Calculated properties

Si (silicon), pair made of a C interstitial and substitutional Sb, charge 0, spin 1/2, about Cs symmetry, nucleus: Si with 1 C at 1.77 Å, 2 Si at 2.31 Å and 1 Sb at 2.67 Å, 2.74 Å from the atom with the most spin by HSE06 hybrid DFT -> net unpaired spin inside the atomic Voronoi polyhedron 0.020 electrons, spin-up minus spin-down s occupation in the atom's PAW sphere 0.003 electrons, p-orbital spin population in the atom's PAW sphere 0.001 electrons, integrated d spin density inside the atomic PAW sphere 0.004 electrons